Calculated properties

InGaZnO₄ in a low-density amorphous state at 4.75 g/cm³, O atom (bonded to 1 In and 2 Ga; 3.58 Å from the defect) at interstitial H (charge +1; as a hydroxyl; nearest metals Zn at 2.4 Å, Ga at 2.5 Å, Ga at 2.6 Å, In at 2.8 Å and In at 3.0 Å) by r²SCAN (remark: not checked against measurements; a learned potential made the glass; includes a lasting rearrangement of the glass; without the cell's charged background, about 0.2 eV higher per unit of positive charge; with the core hole its sign may differ) => O 1s binding energy shift in the initial-state approximation, relative to the O mean in the pristine film 0.70 eV, O 1s binding energy shift in the initial-state approximation, relative to the same atom without the defect 0.62 eV